Simulation summary

DFT (PBEsol) run on Hg3STe2 (Imm2), (010) surface, 6.7 Å film finished: E_vac − E_CBM = 4.3 eV
PET-OMAD-S (machine-learned potential) run on GaPd₂Y₂ (P4/mbm, no. 127) finished: E_form = -0.8 eV/atom
HSE06 hybrid DFT run on KBO₂ (R-3c, no. 167), Sn_B, 1 out of 12 finished: substitution energy E_sub = 5.7 eV
r2SCAN meta-GGA run on Al₃RhRu₃Ti(110) surface (P4mm, no. 99), slab thickness = 6.4 Å finished: near-Fermi-level density of states (DOS, window half-width ≈ 0.2 eV) = 0.727 states/eV per atom
HSE06+D3 run on AuAgCl₄ (C2/c, no. 15), 2D sheet, 2-layer stack finished: calculated band-gap energy = 2.3 eV
DFT (PBEsol) run on SnCu₂Sc₂(110) surface (Cmmm, no. 65), slab thickness = 15.8 Å finished: near-Fermi-level density of states (DOS, window half-width ≈ 0.2 eV) = 0.805 states/eV per atom
HSE06 hybrid DFT run on SnCuSb (P3m1, no. 156) (remark: doubtful: it includes the strain energy of another functional's geometry) finished: E_form = 0.1 eV/atom
DFT (PBEsol) run on Au₂Pt₃Cr₃ (Cmmm, no. 65) (remark: not the ground state) finished: volume = 15 Å³/atom
r2SCAN meta-GGA run on Ta₃S₂ (I4/mmm, no. 139), neutral Oᵢ, 25-site supercell finished: near-Fermi-level density of states (DOS, window half-width ≈ 0.4 eV) = 0.524 states/eV per atom
r2SCAN meta-GGA run on CdFrI₃(001) surface (C2/m, no. 12), slab thickness = 12.2 Å finished: E_vac − E_CBM = 2.6 eV
PET-OMat-S (machine-learned potential) run on Al₃CuIr₂Ru₂(10-10) surface (R-3m, no. 166), slab thickness = 4.9 Å finished: surface formation energy = 2.3 J/m2
r²SCAN+rVV10 run on RuNiLaBaO₆ (I-4, no. 82), Ga_Ru, 1 out of 4 finished: calculated widest band gap in the vicinity of the Fermi level = 0.217 eV, calculated HOMO-LUMO gap = 0.000 eV